DFT results

## GaAlO3 [R32]
PBE results
C44: 94.84 GPa
Poisson's ratio (Voigt–Reuss–Hill average): 0.279
isotropic aggregate V_P: 8.427 km/s
transverse acoustic velocity v_T in polycrystalline form: 4.663 km/s
Θ_D (elastic): 732.4 K

## PtPdGeSi [Pmn21]
PBE results
formation enthalpy: -0.54 eV atom⁻¹

## Bi2Te3 [R-3m], sheet, N = 3 layers
HSE06 results
EA: 4.38 eV
observed: Bi2Te3 (R-3m): electron affinity = 5.2 eV

## Zr2CN [P4/mmm], (110)-oriented surface, 13.8 Å thin film
PW91 results
remark: doubtful: it includes the strain energy of another functional's geometry
surface formation energy: 1.42 J/m2